Compound  Case  Functional  Remark  Adsorbate binding energy E<sub>b</sub> (more negative = stronger binding) [eV]
BuSH adsorbed on amorphous SiO2 with 4.1 F per nm²  coverage 0.69 × 10¹⁴ cm⁻², molecular state  r2SCAN+rVV10  not checked against measurements; one small patch, and a learned potential made the glass; the surface is metastable, as it has a lower form  -0.66